First-principles data

crystal; space group; theory; result
K5BaZrAs4; #9; r2SCAN+rVV10; "average net Bader charge per K atom 0.75 e; average net Bader charge per Ba atom 1.31 e; average net Bader charge per Zr atom 1.62 e; average net Bader charge per As atom -1.67 e"
NiSc7Cl12; #148; r²SCAN; "average net Bader charge per Ni atom -2.57 e; average net Bader charge per Sc atom 1.69 e; average net Bader charge per Cl atom -0.77 e"
TiPt3; #59; r²SCAN; "average net Bader charge per Ti atom 1.68 e; average net Bader charge per Pt atom -0.56 e"
Y3Rh4In; #123; r²SCAN; "average net Bader charge per Y atom 1.61 e; average net Bader charge per Rh atom -1.30 e; average net Bader charge per In atom 0.35 e"
CaCePa2O8; I-4m2; r²SCAN; "average net Bader charge per Ca atom 1.61 e; average net Bader charge per Ce atom 2.40 e; average net Bader charge per Pa atom 2.98 e; average net Bader charge per O atom -1.25 e"
SrZrGeO5; #15; r²SCAN; "average net Bader charge per Sr atom 1.66 e; average net Bader charge per Zr atom 2.71 e; average net Bader charge per Ge atom 2.45 e; average net Bader charge per O atom -1.36 e"
VPtSi; #62; r²SCAN; "average net Bader charge per V atom 1.15 e; average net Bader charge per Pt atom -1.78 e; average net Bader charge per Si atom 0.63 e"
RbAgHfSeS2; #11; r2SCAN+rVV10; "average net Bader charge per Rb atom 0.82 e; average net Bader charge per Ag atom 0.24 e; average net Bader charge per Hf atom 2.19 e; average net Bader charge per Se atom -1.01 e; average net Bader charge per S atom -1.12 e"
C4H7CuNO5; #14; r2SCAN+rVV10; "average net Bader charge per N atom -1.11 e; average net Bader charge per H atom 0.30 e; average net Bader charge per Cu atom 1.20 e; average net Bader charge per C atom 1.00 e; average net Bader charge per O atom -1.24 e"
HfZnAl; #74; r²SCAN; "average net Bader charge per Hf atom 1.01 e; average net Bader charge per Zn atom -1.12 e; average net Bader charge per Al atom 0.11 e"
Tl2HgZnCl6; C2/m; r2SCAN+rVV10; "average net Bader charge per Tl atom 0.78 e; average net Bader charge per Hg atom 0.94 e; average net Bader charge per Zn atom 1.23 e; average net Bader charge per Cl atom -0.62 e"
TiS2Cl2; #12; r2SCAN+rVV10; "average net Bader charge per Ti atom 1.88 e; average net Bader charge per S atom -0.34 e; average net Bader charge per Cl atom -0.60 e"
Ga2O3; #36; r²SCAN; "average net Bader charge per Ga atom 1.97 e; average net Bader charge per O atom -1.31 e"
MnTiS4; #10; r2SCAN+rVV10; "average net Bader charge per Mn atom 1.32 e; average net Bader charge per Ti atom 1.86 e; average net Bader charge per S atom -0.80 e"
MgTaCo2; #225; r²SCAN; "average net Bader charge per Mg atom 1.58 e; average net Bader charge per Ta atom 0.76 e; average net Bader charge per Co atom -1.17 e"
YUS4; #12; r2SCAN+rVV10; "average net Bader charge per Y atom 2.04 e; average net Bader charge per U atom 2.19 e; average net Bader charge per S atom -1.06 e"